Computed values

Calculations on F_O–N_O in sapphire (Al₂O₃) (defect charge of 0) with r2SCAN meta-GGA yield a mean Bader charge per atom for 2 Al atoms lying 1.6 Å from the defect center of 2.49 e, a Bader charge on a single O atom at 2.2 Å from the defect centre of -1.68 e, a mean Bader charge per atom for 2 Al atoms lying 2.3 Å from the defect center of 2.50 e, a mean Bader charge per atom for 2 O atoms lying 2.4 Å from the defect center of -1.68 e, a Bader charge on a single O atom at 2.9 Å from the defect centre of -1.67 e and a Bader charge on a single Al atom at 3.0 Å from the defect centre of 2.51 e.